We ran transition-state theory on optB88-vdW//r2SCAN+rVV10 on the reaction [C4H9S]* + HfCp2Me2 → Me* + [C4H9S]Hf(C5H5)2Me (HfCp2Me2 = bis(cyclopentadienyl)dimethylhafnium) at a full inhibitor layer of butanethiol (bound by BuSH → C4H9S* + ½ H2; 5.7 per nm²) on bare Ru(0001) surface (cell footprint 1.57 nm², gas pressure set to 10 Pa) (remark: not checked against measurements; an inhibitor lifts off the surface, over an unknown barrier; from a constrained structure, not a true saddle; with estimated vibrations) and found that its log10 of the rate constant of the reaction from the adsorbed state in s⁻¹ (250 °C) is -53.4. We ran rev-vdW-DF2//r2SCAN+rVV10 on the reaction MoCl5 → MoCl4* + Cl* at a full inhibitor layer of imidazole (bound by imidazole → C3H3N2* + ½ H2; 6.1 per nm²) on bare W(110) (1.48 nm² cell) (remark: not checked against measurements; other bonds change too; the inhibitors move aside, over an unknown barrier) and found that its reaction energy (from the separated reactants to the adsorbed products) is -2.02 eV. We ran optB88-vdW//r2SCAN+rVV10 on the reaction Hf(OtBu)4 → Hf(OtBu)3* + OtBu* (Hf(OtBu)4 = tetrakis(tert-butoxo)hafnium) on bare a-HfO₂ (A = 1.19 nm² per cell) (remark: r2SCAN+rVV10 missed its lab check on barriers; crowded by its periodic images; one patch of a glass that a learned potential made) and found that its activation barrier (from the adsorbed state) is 0.43 eV and its transition-state energy (relative to the separated reactants) is -3.24 eV. When the reaction HfCl4 → HfCl3* + Cl* at a full inhibitor layer of aniline (bound by aniline → C6H6N* + ½ H2; 4.5 per nm²), less one molecule per cell, on clean (100) surface of TiN (cell footprint 1.78 nm², gas pressure set to 10 Pa) is calculated with transition-state theory on optB88-vdW//r2SCAN+rVV10 (remark: not checked against measurements; from a constrained structure, not a true saddle; the top may be a constrained point on the way into the layer; with estimated vibrations), the log10 of the reverse rate constant in s⁻¹ (250 °C) is -9.9 and the log10 of the reaction probability per collision (250 °C) is -2.8. When TiBr4 adsorbed on a full inhibitor layer of butanethiol (bound by BuSH → C4H9S* + ½ H2; 6.1 per nm²), less one molecule per cell, on bare Cu(111) (1.48 nm² cell) is calculated with optB88-vdW//r2SCAN+rVV10 (remark: not checked against measurements), the molecular adsorption energy (negative if bound) is -0.97 eV. We ran r2SCAN+rVV10 on the reaction [C2H3O2]* + CoCp(CO)2 → [C2H3O2]Co(C5H5)(CO)* + CO (CoCp(CO)2 = dicarbonyl(cyclopentadienyl)cobalt) at a full inhibitor layer of acetic acid (bound by AcOH + OH* → C2H3O2* + H2O; 3.4 per nm²) on amorphous SiO₂ surface with an OH density of 4.1 nm⁻² (A = 1.45 nm² per cell) (remark: an unconfirmed saddle; one patch of a glass that a learned potential made; the slab has a lower form) and found that its reacting Co-O distance at the transition state is 1.98 Å and its reacting Co-C distance at the transition state is 2.41 Å.